indium gallium oxide (amorphous, 1 In per 2 Ga), O atom (bonded to 1 In and 2 Ga; 3.77 Å from the defect) at interstitial H (charge +1; as a hydroxyl; nearest metals Ga at 2.4 Å, Ga at 2.5 Å, In at 2.6 Å, In at 2.9 Å and In at 3.1 Å)
functional: r²SCAN
remark: not checked against measurements; a learned potential made the glass; without the cell's charged background, about 0.2 eV higher per unit of positive charge; with the core hole its sign may differ
initial-state contribution to the O 1s binding energy shift from the average over O atoms in the defect-free film: 0.33 eV
defect-induced initial-state shift in the O 1s binding energy of the same atom: 0.03 eV

indium zinc oxide (amorphous, 1 In per 2 Zn), O atom (bonded to 2 In and 2 Zn; 3.42 Å from the defect) at interstitial H (charge -1; as a hydroxyl; nearest metals Zn at 2.3 Å, Zn at 2.4 Å, Zn at 2.5 Å, In at 2.8 Å and Zn at 3.0 Å)
functional: r²SCAN
remark: not checked against measurements; a learned potential made the glass; metals trap two of the electrons, and in HSE06 such forms are almost never as stable as charge +1; without the cell's charged background, about 0.2 eV higher per unit of positive charge; with the core hole its sign may differ
initial-state contribution to the O 1s binding energy shift from the average over O atoms in the defect-free film: -0.04 eV
defect-induced initial-state shift in the O 1s binding energy of the same atom: -0.16 eV

a-In–Ga–Zn–O with cation ratio In:Ga:Zn = 1:3:2, O atom (of a hydroxyl; neighbours Zn at 1.99 Å (which has 4 O), Ga at 2.10 Å (5 O); H at 0.981 Å; 0.98 Å from the defect) at interstitial H (charge -1; as a hydroxyl; nearest metals Zn at 2.3 Å, Ga at 2.4 Å, Ga at 2.4 Å, In at 2.8 Å and In at 3.2 Å)
functional: r²SCAN
remark: not checked against measurements; a learned potential made the glass; metals trap two of the electrons, and in HSE06 such forms are almost never as stable as charge +1; includes a lasting rearrangement of the glass; without the cell's charged background, about 0.2 eV higher per unit of positive charge; with the core hole its sign may differ
initial-state contribution to the O 1s binding energy shift from the average over O atoms in the defect-free film: 0.84 eV
defect-induced initial-state shift in the O 1s binding energy of the same atom: 0.98 eV

amorphous In-Zn oxide (In:Zn = 1:3), O atom (bonded to 4 Zn; 3.17 Å from the defect) at interstitial H (charge -1; as a hydroxyl; nearest metals In at 2.3 Å, Zn at 2.4 Å, Zn at 2.6 Å, In at 2.7 Å and Zn at 2.7 Å)
functional: r²SCAN
remark: not checked against measurements; a learned potential made the glass; it may ionize in a larger cell; metals trap two of the electrons, and in HSE06 such forms are almost never as stable as charge +1; without the cell's charged background, about 0.2 eV higher per unit of positive charge; with the core hole its sign may differ
initial-state contribution to the O 1s binding energy shift from the average over O atoms in the defect-free film: 0.59 eV
defect-induced initial-state shift in the O 1s binding energy of the same atom: 0.18 eV

amorphous In-Ga-Zn oxide (In:Ga:Zn = 3:1:2), O atom (bonded to 2 In, 1 Ga and 1 Zn; 3.75 Å from the defect) at interstitial H (charge -1; as a hydroxyl; nearest metals Zn at 2.3 Å, Zn at 2.5 Å, In at 2.8 Å, In at 2.8 Å and Zn at 2.9 Å)
functional: r²SCAN
remark: not checked against measurements; a learned potential made the glass; it may ionize in a larger cell; metals trap two of the electrons, and in HSE06 such forms are almost never as stable as charge +1; without the cell's charged background, about 0.2 eV higher per unit of positive charge; with the core hole its sign may differ
initial-state contribution to the O 1s binding energy shift from the average over O atoms in the defect-free film: 0.09 eV
defect-induced initial-state shift in the O 1s binding energy of the same atom: 0.12 eV

indium gallium oxide (amorphous, 1 In per 1 Ga), O atom (bonded to 2 In and 1 Ga; 3.32 Å from the defect) at interstitial H (charge -1; as a hydroxyl; nearest metals Ga at 2.4 Å, Ga at 2.5 Å, Ga at 2.5 Å, Ga at 2.8 Å and In at 2.9 Å)
functional: r²SCAN
remark: not checked against measurements; a learned potential made the glass; it may ionize in a larger cell; metals trap two of the electrons, and in HSE06 such forms are almost never as stable as charge +1; includes a lasting rearrangement of the glass; without the cell's charged background, about 0.2 eV higher per unit of positive charge; with the core hole its sign may differ
initial-state contribution to the O 1s binding energy shift from the average over O atoms in the defect-free film: -0.41 eV
defect-induced initial-state shift in the O 1s binding energy of the same atom: 0.14 eV

a-In–Ga–Zn–O with cation ratio In:Ga:Zn = 4:1:1, O atom (bonded to 3 In and 1 Zn; 3.79 Å from the defect) at an O vacancy holding one H (charge -1; as H on metal; the missing O was bonded to 2 In, 1 Ga and 1 Zn; nearest metals Zn at 1.8 Å, In at 1.8 Å, Zn at 2.5 Å, In at 2.7 Å and In at 3.5 Å)
functional: r²SCAN
remark: not checked against measurements; a learned potential made the glass; it may ionize in a larger cell; metals trap two of the electrons, and in HSE06 such forms are almost never as stable as charge +1; without the cell's charged background, about 0.2 eV higher per unit of positive charge; with the core hole its sign may differ
initial-state contribution to the O 1s binding energy shift from the average over O atoms in the defect-free film: -0.16 eV
defect-induced initial-state shift in the O 1s binding energy of the same atom: 0.01 eV

a-In–Ga–Zn–O with cation ratio In:Ga:Zn = 3:1:1, O atom (bonded to 2 In and 2 Zn; 2.58 Å from the defect) at an O vacancy (charge +2; the missing O was bonded to 2 In and 2 Zn; nearest metals Zn at 2.2 Å, In at 2.4 Å, In at 2.5 Å, Zn at 2.7 Å and Ga at 3.4 Å)
functional: r²SCAN
remark: not checked against measurements; a learned potential made the glass; without the cell's charged background, about 0.2 eV higher per unit of positive charge; with the core hole its sign may differ
initial-state contribution to the O 1s binding energy shift from the average over O atoms in the defect-free film: 0.64 eV
defect-induced initial-state shift in the O 1s binding energy of the same atom: 0.18 eV

low-density amorphous InGaZnO4 (4.75 g/cm³), O atom (bonded to 2 Ga and 1 Zn; 2.77 Å from the defect) at an O vacancy holding one H (charge -1; as H on metal; the missing O was bonded to 1 Ga and 3 Zn; nearest metals Ga at 1.7 Å, Zn at 1.8 Å, Zn at 2.1 Å, Ga at 3.7 Å and In at 3.7 Å)
functional: r²SCAN
remark: not checked against measurements; a learned potential made the glass; it may ionize in a larger cell; metals trap two of the electrons, and in HSE06 such forms are almost never as stable as charge +1; without the cell's charged background, about 0.2 eV higher per unit of positive charge; with the core hole its sign may differ
initial-state contribution to the O 1s binding energy shift from the average over O atoms in the defect-free film: -0.49 eV
defect-induced initial-state shift in the O 1s binding energy of the same atom: 0.02 eV

amorphous In-Ga-Zn oxide (In:Ga:Zn = 5:1:6), O atom (bonded to 3 In and 1 Zn; 3.89 Å from the defect) at an O vacancy holding two H (charge +2; as one H on metal and a hydroxyl; the missing O was bonded to 1 In and 3 Zn; nearest metals Zn at 1.8 Å, In at 2.0 Å, Zn at 2.4 Å, Zn at 2.4 Å and In at 3.6 Å)
functional: r²SCAN
remark: not checked against measurements; a learned potential made the glass; includes a lasting rearrangement of the glass; without the cell's charged background, about 0.2 eV higher per unit of positive charge; with the core hole its sign may differ
initial-state contribution to the O 1s binding energy shift from the average over O atoms in the defect-free film: -0.15 eV
defect-induced initial-state shift in the O 1s binding energy of the same atom: 0.16 eV

amorphous In-Ga-Zn oxide (In:Ga:Zn = 2:1:2), O atom (bonded to 2 In and 1 Zn; 1.58 Å from the defect) at interstitial H (charge +1; as a hydroxyl; nearest metals In at 2.5 Å, In at 2.7 Å, In at 2.8 Å, Zn at 2.8 Å and In at 2.9 Å)
functional: r²SCAN
remark: not checked against measurements; a learned potential made the glass; includes a lasting rearrangement of the glass; without the cell's charged background, about 0.2 eV higher per unit of positive charge; with the core hole its sign may differ
initial-state contribution to the O 1s binding energy shift from the average over O atoms in the defect-free film: -0.24 eV
defect-induced initial-state shift in the O 1s binding energy of the same atom: 0.30 eV

a-In–Ga–Zn–O with cation ratio In:Ga:Zn = 1:1:2, O atom (bonded to 1 In and 3 Zn; 3.50 Å from the defect) at an O vacancy holding one H (charge -1; as H on metal; the missing O was bonded to 1 In, 1 Ga and 2 Zn; nearest metals Zn at 2.0 Å, Ga at 2.0 Å, In at 2.1 Å, Zn at 2.3 Å and Zn at 3.4 Å)
functional: r²SCAN
remark: not checked against measurements; a learned potential made the glass; it may ionize in a larger cell; metals trap two of the electrons, and in HSE06 such forms are almost never as stable as charge +1; without the cell's charged background, about 0.2 eV higher per unit of positive charge; with the core hole its sign may differ
initial-state contribution to the O 1s binding energy shift from the average over O atoms in the defect-free film: 0.03 eV
defect-induced initial-state shift in the O 1s binding energy of the same atom: 0.22 eV